Calculated properties

| compound | system | functional | remark | result |
|---|---|---|---|---|
| surface reaction PF(ads) → F(ads) + P(ads) on Al/Co-terminated CoAl(110) | - | harmonic transition-state theory on rev-vdW-DF2 | this method missed its lab check on barriers; the saddle is mainly another motion than the bond's breaking | log10(kf/s⁻¹) at 200 °C 10.8; log10(kf/s⁻¹) at 300 °C 11.1; log10(kf/s⁻¹) at 400 °C 11.3; log10 kb (s⁻¹ per site, unit coverages) at 300 °C 7.2 |
| formation of cyclo[CH₂CH₂CH₂CHCHCH]* and H* from cyclo[CH₂CH₂CH₂CH₂CHCH]* on the Ir(211) facet | - | harmonic transition-state theory on r2SCAN+rVV10//rev-vdW-DF2 | the same calculation in rev-vdW-DF2 missed its lab check on barriers | log10(kf/s⁻¹) at 200 °C 11.9; log10(kf/s⁻¹) at 300 °C 12.1; log10(kf/s⁻¹) at 400 °C 12.2; log10 kb (s⁻¹ per site, unit coverages) at 300 °C 2.2; base-10 logarithm of the reactive sticking coefficient at 300 °C 0.0 |
| bond-breaking step that turns adsorbed Ti(NH₂)Br₂ into adsorbed Ti(NH₂)Br plus bromine adatom on N/Ti-terminated TiN(100) | - | harmonic transition-state theory on optB88-vdW//rev-vdW-DF2 | the same calculation in rev-vdW-DF2 missed its lab check on barriers | log10(kf/s⁻¹) at 200 °C 5.5; log10(kf/s⁻¹) at 300 °C 6.7; log10(kf/s⁻¹) at 400 °C 7.6; log10 kb (s⁻¹ per site, unit coverages) at 300 °C 11.4 |
| the reaction SiN(CH3)2* + H* → HN(CH3)2* + Si* on Si-terminated Mo5Si3(110) | - | harmonic transition-state theory on RPBE//rev-vdW-DF2 | the saddle is only one stage's, and another may be higher; DFT didn't follow the whole path | common logarithm of the rate constant of the forward reaction in s⁻¹ per site, at 200 °C and unit coverages -9.6; common logarithm of the rate constant of the forward reaction in s⁻¹ per site, at 300 °C and unit coverages -5.7; common logarithm of the rate constant of the forward reaction in s⁻¹ per site, at 400 °C and unit coverages -3.0; log10 kb (s⁻¹ per site, unit coverages) at 300 °C 4.7 |
| reaction NH* + O* → OH* + N* on Al/Ni-terminated NiAl(110) | - | harmonic transition-state theory on optB88-vdW//rev-vdW-DF2 | the same calculation in rev-vdW-DF2 missed its lab check on barriers | common logarithm of the rate constant of the forward reaction in s⁻¹ per site, at 200 °C and unit coverages -3.6; common logarithm of the rate constant of the forward reaction in s⁻¹ per site, at 300 °C and unit coverages -0.7; common logarithm of the rate constant of the forward reaction in s⁻¹ per site, at 400 °C and unit coverages 1.4; log10 kb (s⁻¹ per site, unit coverages) at 300 °C 5.9 |
| reaction HI* + O* → OH* + I* on Al/Ir-terminated IrAl(110) | - | harmonic transition-state theory on optB88-vdW//rev-vdW-DF2 | the same calculation in rev-vdW-DF2 missed its lab check on barriers | common logarithm of the rate constant of the forward reaction in s⁻¹ per site, at 200 °C and unit coverages 13.0; common logarithm of the rate constant of the forward reaction in s⁻¹ per site, at 300 °C and unit coverages 13.1; common logarithm of the rate constant of the forward reaction in s⁻¹ per site, at 400 °C and unit coverages 13.0; log10 kb (s⁻¹ per site, unit coverages) at 300 °C 2.8 |
| Al(CH₃)Cl₂(a) → AlCl₂(a) + CH₃(a) on the rhodium (111) surface | - | harmonic transition-state theory on optB88-vdW//rev-vdW-DF2 | the same calculation in rev-vdW-DF2 missed its lab check on barriers | log10(kf/s⁻¹) at 200 °C 10.8; log10(kf/s⁻¹) at 300 °C 10.9; log10(kf/s⁻¹) at 400 °C 11.0; log10 kb (s⁻¹ per site, unit coverages) at 300 °C 10.8; base-10 logarithm of the reactive sticking coefficient at 300 °C 0.0 |
| surface reaction BHCl₂_ads → BCl₂_ads + H_ads on single-crystal Ru(0001) | - | harmonic transition-state theory on optB88-vdW//rev-vdW-DF2 | the same calculation in rev-vdW-DF2 missed its lab check on barriers | log10(kf/s⁻¹) at 200 °C 12.2; log10(kf/s⁻¹) at 300 °C 12.4; log10(kf/s⁻¹) at 400 °C 12.6; log10 kb (s⁻¹ per site, unit coverages) at 300 °C 12.2; base-10 logarithm of the reactive sticking coefficient at 300 °C 0.0 |
| SiCl₂SiCl₃(ads) → SiCl₃(ads) + SiCl₂(ads) on IrSi(011) with Si termination, axes b < a < c | - | harmonic transition-state theory on rev-vdW-DF2 | this method missed its lab check on barriers; the barrier may be too low, as DFT didn't follow the whole path | log10(kf/s⁻¹) at 200 °C 8.9; log10(kf/s⁻¹) at 300 °C 9.6; log10(kf/s⁻¹) at 400 °C 10.1; log10 kb (s⁻¹ per site, unit coverages) at 300 °C -2.4 |
| surface reaction CHNH(a) → HCN(a) + H(a) on the Si termination of hexagonal MoSi₂(101̄1) | - | harmonic transition-state theory on r2SCAN+rVV10//rev-vdW-DF2 | the same calculation in rev-vdW-DF2 missed its lab check on barriers | log10(kf/s⁻¹) at 200 °C 1.3; log10(kf/s⁻¹) at 300 °C 3.4; log10(kf/s⁻¹) at 400 °C 4.9; log10 kb (s⁻¹ per site, unit coverages) at 300 °C 1.9 |
| loss of F from Al(N(CH₃)₂)2F* to form Al(N(CH₃)₂)2* + F* on the RhAl(110) facet with a mixed aluminum–rhodium top layer | - | harmonic transition-state theory on RPBE//rev-vdW-DF2 | - | log10(kf/s⁻¹) at 200 °C 6.2; log10(kf/s⁻¹) at 300 °C 7.6; log10(kf/s⁻¹) at 400 °C 8.5; log10 kb (s⁻¹ per site, unit coverages) at 300 °C 12.6; base-10 logarithm of the reactive sticking coefficient at 300 °C -2.2 |
| splitting of adsorbed cyclo[CH(SiH₂)CHCHCHCH] into surface-bound Cp and SiH₂ fragments on the RhSi(011) slab terminated by silicon (MnP-type phase, cell edges b < a < c) | - | harmonic transition-state theory on rev-vdW-DF2 | this method missed its lab check on barriers | log10(kf/s⁻¹) at 200 °C 5.9; log10(kf/s⁻¹) at 300 °C 7.4; log10(kf/s⁻¹) at 400 °C 8.4; log10 kb (s⁻¹ per site, unit coverages) at 300 °C 10.7 |
| the reaction CHCC* → CCC* + H* on Si-terminated NbSi2(10-12) | - | harmonic transition-state theory on RPBE//rev-vdW-DF2 | the surface itself rearranges | log10(kf/s⁻¹) at 200 °C 1.1; log10(kf/s⁻¹) at 300 °C 3.2; log10(kf/s⁻¹) at 400 °C 4.6; log10 kb (s⁻¹ per site, unit coverages) at 300 °C 5.0 |
| surface reaction SiCl₃_ads → SiCl₂_ads + Cl_ads on single-crystal Mo(321) | - | harmonic transition-state theory on RPBE//rev-vdW-DF2 | a reactant or product has no intact minimum; further bonds break past the saddle | log10(kf/s⁻¹) at 200 °C 12.0; log10(kf/s⁻¹) at 300 °C 12.1; log10(kf/s⁻¹) at 400 °C 12.2 |
| SiCl₂* → SiCl* + Cl* on Si-terminated CoSi₂(111) with 16.1 Si/nm² preadsorbed | 1.12 nm² cell | harmonic transition-state theory on optB88-vdW//rev-vdW-DF2 | the same calculation in rev-vdW-DF2 missed its lab check on clean surfaces' barriers | log10(kf/s⁻¹) at 200 °C 6.9; log10(kf/s⁻¹) at 300 °C 7.9; log10(kf/s⁻¹) at 400 °C 8.6; log10 kb (s⁻¹ per site, unit coverages) at 300 °C 6.2; base-10 logarithm of the reactive sticking coefficient at 300 °C 0.0 |
| surface reaction CH₃CH(CH₂)OH_ads → CH₃C(CH₂)OH_ads + H_ads on single-crystal Ni(111) | - | harmonic transition-state theory on r2SCAN+rVV10//rev-vdW-DF2 | the same calculation in rev-vdW-DF2 missed its lab check on barriers | log10(kf/s⁻¹) at 200 °C 11.4; log10(kf/s⁻¹) at 300 °C 11.6; log10(kf/s⁻¹) at 400 °C 11.8; log10 kb (s⁻¹ per site, unit coverages) at 300 °C 7.1 |
| scission of AlH₃F* into AlH₂F* and H* on γ-TiAl(110) terminated by Al | - | harmonic transition-state theory on optB88-vdW//rev-vdW-DF2 | the same calculation in rev-vdW-DF2 missed its lab check on barriers; a bond is so stretched that an adsorbate may be little more than its pieces | log10(kf/s⁻¹) at 200 °C 10.5; log10(kf/s⁻¹) at 300 °C 10.9; log10(kf/s⁻¹) at 400 °C 11.3; log10 kb (s⁻¹ per site, unit coverages) at 300 °C 9.9 |
| surface step SiN(CH₃)₂* + H* → HN(CH₃)₂* + Si* over Si-terminated WSi₂(112) (tetragonal phase) | - | harmonic transition-state theory on rev-vdW-DF2 | this method missed its lab check on barriers; the saddle is only one stage's, and another may be higher; DFT didn't follow the whole path | common logarithm of the rate constant of the forward reaction in s⁻¹ per site, at 200 °C and unit coverages 1.0; common logarithm of the rate constant of the forward reaction in s⁻¹ per site, at 300 °C and unit coverages 3.2; common logarithm of the rate constant of the forward reaction in s⁻¹ per site, at 400 °C and unit coverages 4.7; log10 kb (s⁻¹ per site, unit coverages) at 300 °C 3.9 |
| cleavage of hydrogen from surface-bound AlH₃, with AlH₂ and H both staying adsorbed, on Al₃Ti(110) terminated by aluminum | - | harmonic transition-state theory on r2SCAN+rVV10//rev-vdW-DF2 | the same calculation in rev-vdW-DF2 missed its lab check on barriers | log10(kf/s⁻¹) at 200 °C 10.0; log10(kf/s⁻¹) at 300 °C 10.6; log10(kf/s⁻¹) at 400 °C 11.0; log10 kb (s⁻¹ per site, unit coverages) at 300 °C 10.8; base-10 logarithm of the reactive sticking coefficient at 300 °C 0.0 |
| adsorbed-state dissociation Cu(P(CH₃)₃)* → Cu* + P(CH₃)₃* on θ-CuAl₂(001) terminated by Al | - | harmonic transition-state theory on RPBE//rev-vdW-DF2 | - | log10(kf/s⁻¹) at 200 °C 3.0; log10(kf/s⁻¹) at 300 °C 4.7; log10(kf/s⁻¹) at 400 °C 5.9 |
| W(CH₃)₃(a) → W(CH₃)₂(a) + CH₃(a) on the tungsten (110) surface | - | harmonic transition-state theory on RPBE//rev-vdW-DF2 | - | log10(kf/s⁻¹) at 200 °C 10.4; log10(kf/s⁻¹) at 300 °C 10.8; log10(kf/s⁻¹) at 400 °C 11.1; log10 kb (s⁻¹ per site, unit coverages) at 300 °C 4.5 |
| surface decomposition of SiCl₂F₂* to SiClF₂* + Cl* on the Si termination of TiSi₂(111) in the C54 phase | - | harmonic transition-state theory on optB88-vdW//rev-vdW-DF2 | the same calculation in rev-vdW-DF2 missed its lab check on barriers | log10(kf/s⁻¹) at 200 °C 5.4; log10(kf/s⁻¹) at 300 °C 6.6; log10(kf/s⁻¹) at 400 °C 7.4; log10 kb (s⁻¹ per site, unit coverages) at 300 °C 2.4; base-10 logarithm of the reactive sticking coefficient at 300 °C -6.3 |
| reaction CHC(O)CHO* + O* → CHC(O)CO* + OH* on the Cu(111) surface | - | harmonic transition-state theory on r2SCAN+rVV10//rev-vdW-DF2 | the same calculation in rev-vdW-DF2 missed its lab check on barriers | common logarithm of the rate constant of the forward reaction in s⁻¹ per site, at 200 °C and unit coverages 4.4; common logarithm of the rate constant of the forward reaction in s⁻¹ per site, at 300 °C and unit coverages 5.9; common logarithm of the rate constant of the forward reaction in s⁻¹ per site, at 400 °C and unit coverages 7.0; log10 kb (s⁻¹ per site, unit coverages) at 300 °C 5.4 |
| decomposition of adsorbed SiCl₃N(C(CH₃)(NCH₃))(CH₃) to adsorbed N,N'-dimethylacetamidinate and adsorbed SiCl₃ over Si-terminated NiSi₂(111) | Me-amd: N,N'-dimethylacetamidinate | harmonic transition-state theory on r2SCAN+rVV10//rev-vdW-DF2 | the same calculation in rev-vdW-DF2 missed its lab check on barriers; a lower, chelated state may have been missed; only an estimate, as no saddle converged | log10(kf/s⁻¹) at 200 °C 1.7; log10(kf/s⁻¹) at 300 °C 3.7; log10(kf/s⁻¹) at 400 °C 5.2 |
| cleavage of iodine from surface-bound AlHI₂, with AlHI and I both staying adsorbed, on Al₃Ta(110) terminated by aluminum | - | harmonic transition-state theory on rev-vdW-DF2 | this method missed its lab check on barriers | log10(kf/s⁻¹) at 200 °C 7.3; log10(kf/s⁻¹) at 300 °C 8.2; log10(kf/s⁻¹) at 400 °C 8.9; log10 kb (s⁻¹ per site, unit coverages) at 300 °C 12.3; base-10 logarithm of the reactive sticking coefficient at 300 °C 0.0 |
| SiF₄* -> SiF₃* + F* on δ-Ni₂Si(100) with Ni termination, in the b < a < c setting | - | harmonic transition-state theory on optB88-vdW//rev-vdW-DF2 | the same calculation in rev-vdW-DF2 missed its lab check on barriers | log10(kf/s⁻¹) at 200 °C 2.2; log10(kf/s⁻¹) at 300 °C 3.9; log10(kf/s⁻¹) at 400 °C 5.1; log10 kb (s⁻¹ per site, unit coverages) at 300 °C 2.9; base-10 logarithm of the reactive sticking coefficient at 300 °C -8.3 |
| dissociation of SiI₂CH₃* into SiICH₃* and I* on the Si-terminated TiSi(210) surface (lattice parameters b < c < a) | - | harmonic transition-state theory on rev-vdW-DF2 | this method missed its lab check on barriers | log10(kf/s⁻¹) at 200 °C 12.3; log10(kf/s⁻¹) at 300 °C 12.4; log10(kf/s⁻¹) at 400 °C 12.4; log10 kb (s⁻¹ per site, unit coverages) at 300 °C 12.5 |
| CH₂CH* fragmentation step giving CH₂* + CH* on a NiSi(111) slab with an Ni/Si mixed termination | - | harmonic transition-state theory on r2SCAN+rVV10//rev-vdW-DF2 | the same calculation in rev-vdW-DF2 missed its lab check on barriers; the barrier may be too low, as DFT didn't follow the whole path | log10(kf/s⁻¹) at 200 °C -7.3; log10(kf/s⁻¹) at 300 °C -3.7; log10(kf/s⁻¹) at 400 °C -1.1; log10 kb (s⁻¹ per site, unit coverages) at 300 °C -1.6 |
| the reaction Ta(HBr)(NH2)Br4* → Ta(NH2)Br4* + HBr* on N-terminated ε-TaN(10-11) | - | harmonic transition-state theory on RPBE//rev-vdW-DF2 | only an estimate, as no saddle converged; a reactant or product has no intact minimum; further bonds break past the saddle | log10(kf/s⁻¹) at 200 °C 12.8; log10(kf/s⁻¹) at 300 °C 12.7; log10(kf/s⁻¹) at 400 °C 12.6 |